Calculated properties

formula; symmetry; case; functional; HSE06 starting-point band gap for G0W0 [eV]
monoclinic FeMoO₄; C2/m; start: HSE06; DFT (HSE06); 1.48
NiN2O2F4; C2/m; start: HSE06; DFT (HSE06); 2.48
CrSeI; Pmmn; start: HSE06; DFT (HSE06); 0.94
orthorhombic YMoO₃; Pnma; -; DFT (HSE06); 2.86
orthorhombic Na₂CuO₂; Immm; start: HSE06; DFT (HSE06); 2.45
Fe3O4; Imma; start: HSE06; DFT (HSE06); 0.85
calcite-type VBO₃; -; start: HSE06; DFT (HSE06); 2.83
cubic Ni₆CrO₈; Fm3̄m; start: HSE06; DFT (HSE06); 2.08
orthorhombic ZnFeO₂; Pmc2₁; -; DFT (HSE06); 0.96